First-principles data

Formula & System & Method & Remark & Result \\
\hline
amorphous InGaZnO4 & In atom (bonded to 6 O; 3.23 Å from the defect) at interstitial H (charge -1; as H on metal; nearest metals Zn at 1.7 Å, In at 2.1 Å, Zn at 2.9 Å, Ga at 3.0 Å and In at 3.2 Å) & LAK on r2SCAN geometries & such values missed their lab check, which had only other elements; a learned potential made the glass; usually not the lowest form at this charge; includes a lasting rearrangement of the glass; the sign means little, as η is near 1 & ¹¹⁵In nuclear quadrupole coupling constant (C_Q) -109 MHz \\
amorphous In2O3 & In atom (bonded to 6 O; 3.89 Å from the defect) at an O vacancy (charge +2; the missing O was bonded to 4 In; nearest metals In at 2.5 Å, In at 2.6 Å, In at 2.6 Å, In at 2.8 Å and In at 3.3 Å) & r2SCAN meta-GGA & such values missed their lab check, which had only other elements; a learned potential made the glass; the sign means little, as η is near 1 & ¹¹⁵In nuclear quadrupole coupling constant (C_Q) 58 MHz; EFG tensor asymmetry 0.94 \\